{"compound": "Ti_Mo + H adatom pair in a suspended 2H-MoTe2 monolayer", "method": "rev-vdW-DF2", "thermodynamically stable charge state with the Fermi level at mid-gap [e]": -1}
{"compound": "a-In-Ga-O (cation ratio In:Ga = 3:1)", "system": "O atom (bonded to 3 In at 2.03 to 2.13 Å), defect-free, quenched sample 3", "method": "LAK on r2SCAN geometries", "remark": "such values missed their lab check; a learned potential made the glass", "nuclear quadrupole coupling constant C_Q of ¹⁷O [MHz]": 4.33}